Calculated properties

Crystal; Space group; Case; Method; Remark; Surface energy per unit area [J m⁻²]
SnPd6Te2; P-62m; (10-10) face, d_slab = 19.3 Å; GGA-PBEsol; -; 0.86
Co2Sc7Se2; Imm2; (010) face, d_slab = 13.8 Å; GGA-PBEsol; -; 1.91
magnesium zirconate; R-3; (0001) face, d_slab = 9.4 Å; LDA; doubtful: it includes the strain energy of another functional's geometry; 1.56
MgY2Ag; P4/mmm; (110) surface, 5.2 Å film; r2SCAN+SOC; doubtful: it includes the strain energy of another functional's geometry; 1.06